Computed values

HSE06 ΔSCF on r2SCAN+rVV10 geometries gives a surface Hf atom (bonded to 6 O, and to O of the adsorbate; 1.8 Å below the adsorbate-free surface's top heavy atom) beside the adsorbed product of the step O-SiH2(NEt2)* + H2O → O-SiH2(OH)* + HNEt2 (earlier: SiH2(NEt2)2 binds at O-H and loses NEt2 as HNEt2) on hydroxylated monoclinic HfO2 (-111) facet with 2.3 terminal OH and 2.3 μ-OH groups per nm² (areal coverage of 0.76 per square nanometer) (remark: its lab check passed, but had no case like this; the product may have lower forms; less sure for a transition metal in a compound) a ΔBE(Hf 4f7/2) vs. the substrate peak of 0.15 eV.